Ta3Ni (Pm-3n) by HISS => K_0 224 GPa
PbGe5 (P-4m2) by GGA-PBEsol => K_0 55 GPa
RuCu (Pmma) by HSE => K_0 204 GPa
NaBe4As3 (R-3m) by GGA-PBEsol => K_0 61 GPa